With r2SCAN meta-GGA, we obtain for a (111)-oriented CrB-type ScGa surface a workfunction of 4.08 eV.
With r2SCAN meta-GGA, we obtain for the (40-1) surface of NbAs2 in C2/m a workfunction of 4.98 eV.
With r2SCAN meta-GGA, we obtain for a (011)-oriented Ta₆Mo₅Fe surface in Immm, no. 71 a workfunction of 3.91 eV.
Calculations on the (100) surface of Nb3Al2 in P4/mbm with r2SCAN meta-GGA yield a workfunction of 3.93 eV.
With r2SCAN meta-GGA, we obtain for a (212)-oriented NiGaSn surface in Pnma, no. 62 (non-spin-polarized) a workfunction of 4.48 eV.
Calculations on a (131)-oriented RbZnSn₃ surface in Cmcm, no. 63 with r2SCAN meta-GGA yield a workfunction of 3.58 eV.
Calculations on a (001)-oriented Ti₂Pd₂Cu surface in Cmcm, no. 63 with r2SCAN meta-GGA yield a workfunction of 4.29 eV.
With r2SCAN meta-GGA, we obtain for a (110)-oriented LaFe₉Si₄ surface in I4/mcm, no. 140 a workfunction of 3.46 eV.
Calculations on a (101̄)-oriented BaPd₃P₂ surface in C2/m, no. 12 with r2SCAN meta-GGA yield a workfunction of 2.45 eV.
Calculations on a (301)-oriented RhCu₈ surface in I4/mmm, no. 139 with r2SCAN meta-GGA yield a workfunction of 4.87 eV.
With r2SCAN meta-GGA, we obtain for a (010)-oriented Co₂GeP surface in P2₁/c, no. 14 (non-spin-polarized) a workfunction of 4.86 eV.
Calculations on a (114)-oriented Co₃Ga₂Sn₂ surface in Immm, no. 71 with r2SCAN meta-GGA yield a workfunction of 4.55 eV.
Calculations on a (0001)-oriented Ti₈C₃N₂ surface in R3̄m, no. 166 with r2SCAN meta-GGA yield a workfunction of 4.68 eV.
With r2SCAN meta-GGA, we obtain for a (102)-oriented FeB-type TiB surface a workfunction of 4.20 eV.
Calculations on a (012)-oriented TaCoSi surface in Pnma, no. 62 (non-spin-polarized) with r2SCAN meta-GGA yield a workfunction of 4.38 eV.
Calculations on the (10-1) surface of V8MoCr2 in C2/m with r2SCAN meta-GGA yield a workfunction of 4.21 eV.
Calculations on the (10-10) surface of W2Mn3Si in P63/mmc with r2SCAN meta-GGA yield a workfunction of 4.53 eV.
With r2SCAN meta-GGA, we obtain for a (105)-oriented Hf₂Zn surface in I4/mmm, no. 139 a workfunction of 3.98 eV.
With r2SCAN meta-GGA, we obtain for a (100)-oriented MnNi₃Ga surface in C2/c, no. 15 a workfunction of 4.74 eV.
With r2SCAN meta-GGA, we obtain for a (010)-oriented CaPb₂Bi₂ surface in Cmcm, no. 63 a workfunction of 3.63 eV.
With r2SCAN meta-GGA, we obtain for a (101̄3)-oriented CeAlSi₂ surface in P3̄m1, no. 164 a workfunction of 3.95 eV.
With r2SCAN meta-GGA, we obtain for a (112)-oriented tetragonal Mn₂RhSn surface in I4̄m2, no. 119 a workfunction of 4.37 eV.
With r2SCAN meta-GGA, we obtain for a (110)-oriented YMnAl surface in Imma, no. 74 a workfunction of 3.52 eV.
With r2SCAN+rVV10, we obtain for a (110)-oriented HgBiAs surface in C2/m, no. 12 a workfunction of 4.18 eV.